DFT results

(10-12)-oriented hexagonal RbNbTe2 surface (P63/mmc, hexagonal) | r²SCAN+rVV10 | surface energy 0.45 J/m2
AcRh2Si2 (P21/c), (011) surface | r2SCAN | surface energy 1.33 J/m2
(211)-oriented cubic Pt7Zn surface (Fm-3m, cubic) | r2SCAN | surface energy 1.90 J/m2
(11-1)-oriented monoclinic Ta4NbRe5 surface (Pm, monoclinic) | r2SCAN | surface energy 3.23 J/m2